DFT results

Ba3In2WO9 (space group P-3m1, no. 164) was studied in r2SCAN shifted to the HSE06 gap, where its refractive index for 589 nm light polarised normal to the c axis equals 2.12 and its index of refraction along c at a wavelength of 589 nm equals 2.13.

Within r2SCAN shifted to the HSE06 gap, Cs2PaNp3O12 (space group P-1, no. 2) is found to have a principal refractive index at 589 nm (26° from b) of 2.00, a real part of the refractive index at 589 nm with the electric field 54° off the a axis of 2.02 and an index of refraction at 589 nm for light polarized 26° from the c-axis of 2.03.

Within r2SCAN+rVV10 shifted to the HSE06 gap, AgTeSe (space group P1) is found to have a real part of the refractive index at 589 nm with the electric field 26° off the a axis of 3.32, a principal refractive index at 589 nm (21° from b) of 3.74 and an index of refraction at 589 nm for light polarized 49° from the c-axis of 4.96.

Within r2SCAN shifted to the HSE06 gap, BaCuHg2F8 (space group P-1, no. 2) is found to have a principal refractive index at 589 nm (38° from b) of 1.64, an index of refraction at 589 nm for light polarized 34° from the c-axis of 1.67 and a real part of the refractive index at 589 nm with the electric field 23° off the a axis of 1.69.